DFT results

With r2SCAN, we obtain for an O atom (bonded to 2 In and 2 Zn; 3.14 Å from the defect) at an O vacancy (charge 0; the missing O was bonded to 1 Ga and 2 Zn; nearest metals Ga at 1.6 Å, Zn at 1.7 Å, Zn at 1.7 Å, Zn at 3.0 Å and Zn at 3.2 Å) in amorphous In-Ga-Zn oxide (In:Ga:Zn = 5:1:3) (remark: not checked against measurements; a learned potential made the glass; with the core hole its sign may differ) an initial-state O 1s binding-energy shift (relative to its element's mean in the defect-free film) of 0.35 eV and an initial-state O 1s binding-energy shift (relative to the same atom without the defect) of 0.01 eV.
With ωB97M-V/C-PCM//B3LYP-D4, we obtain for the aqueous cleavage of the B-O bond of B(OH)2-OSi(OH)3 (a cluster model of borosilicate glass) by water (helped by NH4⁺) (3 further explicit waters, etchant at 1 mol/L, associative path) (remark: this method missed its lab check; the change with temperature is unreliable) a log10 of the Eyring rate per bond in s⁻¹ (80 °C, 1 mol/L of etchant) of 0.8.
With rev-vdW-DF2//r²SCAN+rVV10, we obtain for the removal of one surface atom as Rh(g) on initially bare Rh(100), after adsorbing 7.0 O per nm² (1.15 nm² cell) (remark: not checked against measurements; an upper bound; r2SCAN+rVV10's magnetism here may be an artefact) a removal energy (at the easiest site found, with any ligands taken from the surface) of 6.82 eV.
Calculations on the IrF2 adsorbate on Ir(211) with rev-vdW-DF2 (remark: some starts fell apart, so it may be short-lived) yield a shortest bond from adsorbate Ir to surface Ir of 2.52 Å, a shortest bond from adsorbate F to surface Ir of 2.16 Å and a longest Ir-F bond length within the adsorbate of 2.14 Å.
Calculations on an O atom (bonded to 1 Ga and 2 Zn; 3.15 Å from the defect) at an O vacancy holding one H (charge +1; as H on metal; the missing O was bonded to 1 In, 1 Ga and 2 Zn; nearest metals Ga at 1.9 Å, Zn at 2.0 Å, In at 2.3 Å, Zn at 2.6 Å and Ga at 3.5 Å) in amorphous InGaZnO4 with a low mass density of 5.53 g cm⁻³ with LAK on r²SCAN geometries (remark: such values missed their lab check; a learned potential made the glass) yield a quadrupole coupling C_Q of ¹⁷O of 4.26 MHz.
With binary-encounter-Bethe (BEB) theory on Hartree-Fock orbitals with an ωB97M-V threshold, we obtain for gaseous Bi(SH)3 (name: tris(sulfanyl)bismuth) (remark: not checked against measurements) an electron-impact ionization rate coefficient (Maxwellian electrons, kT = 2 eV) of 7.4e-16 m³/s, an electron-impact ionization rate coefficient (Maxwellian electrons, kT = 3 eV) of 5.4e-15 m³/s, an electron-impact ionization rate coefficient (Maxwellian electrons, kT = 5 eV) of 3.1e-14 m³/s and an electron-impact ionization rate coefficient (Maxwellian electrons, kT = 10 eV) of 1.4e-13 m³/s.
Calculations on the reaction [C4H9S]* + Ru(tmm)(CO)3 → [C4H9S]Ru(tmm)(CO)2* + CO (Ru(tmm)(CO)3 = tricarbonyl(trimethylenemethane)ruthenium) at a full inhibitor layer of butanethiol (bound by BuSH → C4H9S* + H*; 5.1 per nm²), less one molecule per cell, on bare C54-phase TiSi2(001) (simulation cell cross-section 1.57 nm²) with rev-vdW-DF2//r²SCAN+rVV10 (remark: not checked against measurements; a higher saddle may lie on the way; an unconfirmed saddle; the slab has a lower form) yield a transition-state energy (relative to the separated reactants) of 1.54 eV and an activation barrier (from the adsorbed state) of 1.89 eV.
Calculations on the reaction O-H* + AlMe3 → O-AlMe2* + CH4 (first ligand exchange) on a-SiO2 (4.1 OH/nm²) (slab area 1.45 nm² per cell) with RPBE//r²SCAN+rVV10 (remark: r2SCAN+rVV10 missed its lab check on barriers; one patch of a glass that a learned potential made) yield an activation barrier (from the adsorbed state) of 0.38 eV, a transition-state energy (relative to the separated reactants) of 0.14 eV and a reverse barrier (from the adsorbed products) of 1.97 eV.
With PBEsol on r²SCAN geometries, we obtain for vacancy-mediated migration of Ru in cobalt disilicide (Fm-3m, No. 225) (at a Co lattice site with a paired Co vacancy, rich limits bounded by the pure elements or by spontaneously forming vacancies, no competing compounds included) (remark: the same calculation in r2SCAN missed its lab check; an upper bound; diffusion in real samples may be far faster) an activation energy of diffusion with equilibrium vacancies (Co-rich) of 4.40 eV and an activation energy of diffusion with equilibrium vacancies (Si-rich) of 2.67 eV.
With scalar-relativistic PBE0, we obtain for an isolated system of one neutral nitrogen atom and one neutral cobalt atom (b = 0 trajectory on the lowest electronic state found, as a function of relative translational energy) (remark: not checked against measurements) a distance of closest approach (at 1000 eV) of 0.3598 Å and a distance of closest approach (at 3000 eV) of 0.2235 Å.
Calculations on the reaction SiH2Cl2(g) → SiHCl2* + H* (dissociative adsorption; SiHCl2 goes to the Ge atom and H to the Si atom) at the two atoms of one dimer (bare Si and bare Ge) on unpassivated, adsorbate-free Si(001) surface, 2×1 (periodic surface cell, 2.36 nm²) with r²SCAN+rVV10 yield a zero-point correction to the activation barrier (from the adsorbed state) of -0.03 eV, a zero-point correction to the transition-state energy (relative to the separated reactants) of -0.02 eV, a zero-point correction to the adsorption energy before reaction of 0.01 eV and a zero-point correction to the reaction energy (from the separated reactants to the product) of 0.02 eV.
Calculations on a Zn atom (bonded to 4 O at 1.92 to 2.23 Å) in amorphous Ga-Zn mixed oxide with a molar Ga-to-Zn ratio of 2:1 (pristine, quenched model 1) with r2SCAN (remark: such values missed their lab check; a learned potential made the glass) yield a quadrupole coupling C_Q of ⁶⁷Zn of 28.3 MHz and a field-gradient asymmetry η of 0.43.